Calculated properties

compound	case	theory	result
gaseous ScBr3	name: scandium tribromide	ωB97M-V//ωB97X-D3(BJ)	Sc 3d character of the added electron's orbital in the geometry-optimised anion 60 %; Sc 4s character of the added electron's orbital in the geometry-optimised anion 21 %; proportion of the additional electron's orbital in the relaxed negative ion not described by the free atoms' occupied shells 19 %; RMS orbital radius of the additional electron in the relaxed negative ion 1.5 Å
gaseous ScF	name: scandium monofluoride	ωB97M-V//ωB97X-D3(BJ)	Sc 3d character of the added electron's orbital in the geometry-optimised anion 74 %; proportion of the additional electron's orbital in the relaxed negative ion not described by the free atoms' occupied shells 23 %; RMS orbital radius of the additional electron in the relaxed negative ion 1.3 Å